Simulation summary

| crystal | symmetry | system | functional | density of states within about 0.4 eV of the Fermi energy [states/eV per atom] |
|---|---|---|---|---|
| NbWS$_4$ | R3m, No. 160 | As-for-S substitution (site 3 of 8), 1-in-24 replacement | GFN1-xTB (tight binding) | 0.601 |